Calculated properties

When LaBiO2IBr (Imm2, #44) is calculated with GW (G0W0@r2SCAN), the median optical transition energy E_med is 7.445 eV.
When bismuth yttrium indium oxide (Bi4Y3InO12) (P1, #1) is calculated with r2SCAN, the median optical transition energy E_med is 6.872 eV and the enthalpy of mixing ΔH_mix from the Pna21 end members BiInO3 and BiYO3 is 3.504 meV per atom.
When MgHfN2 (Fdd2) is calculated with PBEsol (remark: doubtful: it relaxed to a cell whose proportions differ from the given one's by over 8%), the median optical transition energy E_med is 6.204 eV.
When Ag3PO4 (silver phosphate) (R3c, #161) is calculated with r2SCAN, the median optical transition energy E_med is 7.921 eV.